* bare amorphous Al2O3, C atom (bonded to 2 C and O, and to O of the surface) of intact adsorbed acetylacetone (enol), coverage 0.90 per nm²: r2SCAN ΔSCF on r2SCAN+rVV10 geometries (remark: one small patch, and a learned potential made the glass; at best metastable, as a reacted form is lower) C 1s BE (vs. E$_{vac}$ of the adsorbate-free surface, one-point calibration to experiment) 294.20 eV
* rearranged NH$_2$/NH-functionalized a-Si$_3$N$_4$ surface, one impact of a neutral 25 eV Ne atom, normal incidence, aimed 0.1 Å from the highest Si atom, on a line passing 0.60 Å from H 0.7 Å above the top and 0.66 Å from N at the top, slab at 0 K, depth measured below the host's highest atom, negative above it: r2SCAN molecular dynamics (remark: one trajectory, not a mean; a learned potential made the glass) depth of the projectile at t = 0.8 fs -3.45 Å, depth of the projectile at t = 5 fs -2.80 Å, depth of the projectile at t = 9.3 fs -2.15 Å, depth of the projectile at t = 13.6 fs -1.51 Å, depth of the projectile at t = 17.8 fs -1.02 Å, depth of the projectile at t = 19.7 fs -0.86 Å